First-principles data

Calculations on interstitial Cu in Al2SiO5 in Pnnm with r²SCAN, against HSE06's band edges yield a donor CTL below the CB minimum of 2.06 eV, an acceptor ionization energy of 5.10 eV and a distance of the deepest charge transition level from the closer band edge of 2.06 eV.